Calculated properties

Crystal & System & Method & Remark & Arsenic-75 quadrupolar coupling constant C$_{Q}$ [MHz] & Electric field gradient asymmetry parameter \\
\hline
As1 Ga1 & $\mathrm{O_{As}}$-$\mathrm{V_{Ga}}$ complex, charge -1, spin 1/2, about Cs symmetry, nucleus: As with 4 Ga at 2.45 to 2.47 Å, 4.16 Å from the atom with the most spin, mean of 2 alike, the higher in isotropic coupling's size of 2 such & HSE06 & rough, as it's sensitive to the k-mesh & -6.38 & 0.71 \\